Computed values

When NbVW (space group No. 129) is calculated with DFT (PBEsol), the D(E) averaged from about 0.2 eV below to about 0.2 eV above E_F is 1.080 states/eV per atom, the G_H is 51.35 GPa, the VRH Young's modulus is 143.1 GPa, the elastic stiffness constant C11 is 345.1 GPa, the elastic stiffness constant C12 is 171.9 GPa and the elastic stiffness constant C13 is 163.4 GPa.

When Ir2Si3 (space group No. 164) is calculated with hybrid DFT (HSE06) (remark: without LO-TO splitting), the maximum zone-center phonon frequency (no LO-TO splitting) is 363 1/cm.